Q: What does HSE06 (relaxed in HSE06) give for interstitial O in amorphous In-Zn oxide (In:Zn = 1:1) (at a site where it rests at charge 0 as a peroxide ion, with O bonded to Zn at 2.04 Å, In at 2.19 Å, In at 2.21 Å, and O bonded to Zn at 2.16 Å, In at 2.23 Å, Fermi level at the conduction band minimum, against ½O2) (remark: a learned potential made the glass; not checked against measurements, and a related check on crystals missed; one site in one model)?
A: The formation energy (charge 0) is 0.87 eV, the formation energy (charge -1) is 0.33 eV and the formation energy (charge -2) is -0.37 eV.

Q: What does r²SCAN ΔSCF on HSE06 geometries give for a Si atom (bonded to 1 H at 1.47 Å, 1 O at 1.65 Å and 2 Si at 2.33 to 2.36 Å; 0.5 Å into the Si from the Si/SiO2 interface at the channel's lower face) in a stack of Al$_{2}$O$_{3}$/SiO$_{2}$ on a (001)-oriented silicon substrate (remark: atoms' shifts narrowly missed their lab check; one small model of the interface; the frozen core made Si's shifts 12% too large in test molecules)?
A: The core-level Si 2p binding-energy shift (relative to the mean line inside the Si) is 0.98 eV.

Task: estimate the transition-state theory on r²SCAN+rVV10 result for the reaction Hf(NMe2)4 → C8H23HfN4* + H* (by C-H scission; Hf(NMe2)4 = tetrakis(dimethylamido)hafnium) at a full inhibitor layer of butanoic acid (bound by nPrCOOH → C4H7O2* + ½ H2; 6.3 per nm²), less one molecule per cell, on clean ruthenium (0001) surface (1.57 nm² periodic slab, gas held at 10 Pa) (remark: not checked against measurements; with estimated vibrations).
Answer: Arrhenius activation energy of the reaction from the adsorbed state (250 °C) 2.08 eV, log10 of the prefactor of the reaction from the adsorbed state in s⁻¹ (250 °C) 8.6, log10 of the rate constant of the reaction from the adsorbed state in s⁻¹ (250 °C) -11.4 and log10 of the reaction probability per collision (250 °C) -25.7

Q: What does LC-ωPBE-D3(BJ)/SMD//B3LYP-D4 give for the aqueous cleavage of the Si-C bond of Si(OH)3-CH3 (a cluster model of a low-k organosilicate) by HF (3 further explicit waters, etchant at 1 mol/L, associative path) (remark: this method missed its lab check)?
A: The Gibbs energy barrier at 25 °C (largest rise from the reactants or any minimum reached first) is 165.0 kJ/mol and the log10 of the Eyring rate per bond in s⁻¹ (25 °C, 1 mol/L of etchant) is -16.1.

Task: estimate the harmonic transition-state theory on r²SCAN+rVV10//rev-vdW-DF2 result for the formation of one Zn adatom and one surface-bound acac ligand from Zn(acac) adsorbed on Mo(110) (acac: acetylacetonate) (remark: the same calculation in rev-vdW-DF2 missed its lab check on barriers; no saddle, as the path falls straight to the products; a reactant or product has no intact minimum).
Answer: log10 of the backward rate constant in s⁻¹ (300 °C, per site at unit coverages) 9.7

Q: What does scalar-relativistic LDA give for a two-atom system of uncharged Ag and La in free space (lowest potential curve found, separated-atom asymptote set to zero) (remark: not checked against measurements)?
A: The interaction energy (0.35 Å apart) is 9542.5 eV, the interaction energy (0.4 Å apart) is 6646.3 eV, the interaction energy (0.45 Å apart) is 4776.5 eV, the interaction energy (0.5 Å apart) is 3510.5 eV, the interaction energy (0.6 Å apart) is 1944.8 eV and the interaction energy (0.7 Å apart) is 1128.0 eV.

Q: What does ωB97M-V//ωB97X-D3(BJ) give for the gas-phase dissociative electron attachment e⁻ + Ge(NHMe)(NEtMe) → Ge(NEtMe) + NHMe⁻ (remark: not checked against measurements)?
A: The thermochemical threshold energy at 0 K is 2.89 eV.

Task: estimate the LAK on r²SCAN geometries result for an In atom (neighbours O at 2.06, 2.11, 2.16, 2.19 and 2.23 Å; nearest metal In at 3.22 Å; 4.35 Å from the defect) at an O vacancy (charge +1; the missing O was bonded to 3 In and 1 Ga; nearest metals In at 2.1 Å, In at 2.3 Å, Ga at 2.7 Å, In at 2.8 Å and In at 3.6 Å) in InGaZnO$_{4}$ quenched into the amorphous state at 270 K ps⁻¹ (remark: a learned potential made the glass; it may ionize in a larger cell; this form is never the stable one in HSE06).
Answer: net s spin on the atom (in its PAW sphere) 0.005 electrons, net p spin on the atom (in its PAW sphere) 0.001 electrons and net d spin on the atom (in its PAW sphere) 0.001 electrons

Q: What does DD-PBE0 on HSE06 geometries give for interstitial Ru in diamond cubic Si (Fd-3m) (charge +1, spin 1/2, about D2d symmetry, nucleus: Si with 4 Si at 2.35 Å, 5.95 Å from the atom with the most spin, mean of 4 alike) (remark: the isotropic part lacks core polarization)?
A: The isotropic ²⁹Si hyperfine coupling a is -5.21 MHz and the axial ²⁹Si hyperfine coupling b (A∥ = a + 2b) is -0.79 MHz.

Q: What does r²SCAN+rVV10 give for the reaction Si-O + H2O → Si-OH + H-O of one molecule with one Si-O bond in amorphous Si4O5N2 (at one 1.62 Å bond picked as typical, with the attacked Si bonded to 3 O and 1 N, and the leaving O to 2 Si at an angle of 124° to the bond, in the product) (remark: a learned potential made the glass; the attacked bond doesn't fully break)?
A: The distance from the attacked Si to the leaving O is 1.97 Å, the distance from the attacked Si to the molecule's O is 1.67 Å, the distance from the molecule's O to the transferred H is 3.24 Å and the distance from the leaving O to the transferred H is 0.98 Å.

Q: What does B2GP-PLYP-D3(BJ)//ωB97X-D3(BJ) give for gas-phase dissociative attachment (e + RhF(NH$_{2}$) → NH$_{2}$⁻ + RhF) (remark: not checked against measurements; a ground state's spin is unsure)?
A: The thermochemical threshold energy at 0 K is 2.12 eV.

Q: What does RPBE give for interstitial C at the 1/2⟨110⟩ edge dislocation in cubic Ni (#225) (b = 1/2⟨110⟩, line direction ⟨112⟩, slip plane (111), defect spacing of 8.7 Å along the line) (remark: the same calculation in r2SCAN missed its lab check)?
A: The binding energy to the dislocation (positive if they attract) is 0.44 eV.